{"compound": "Fe2 K1 P2", "space_group": "I4/mmm, No. 139", "method": "SCAN", "remark": "doubtful", "average DOS within approximately ±0.2 eV of the Fermi level [states/eV per atom]": 0.669}
{"compound": "Sn2GeC5", "space_group": "Pmm2", "method": "DFT (PBEsol)", "average DOS within approximately ±0.2 eV of the Fermi level [states/eV per atom]": 0.232}
{"compound": "Ga2Al2N3As", "space_group": "Pm", "system": "-2% uniaxial strain along [100]", "method": "DFT (PBE)", "average DOS within approximately ±0.2 eV of the Fermi level [states/eV per atom]": 0.040}
{"compound": "ordered Hf1.5Ti1.5N2", "space_group": "R32, No. 155", "system": "pressure: 16 GPa", "method": "revTPSS", "average DOS within approximately ±0.2 eV of the Fermi level [states/eV per atom]": 0.379}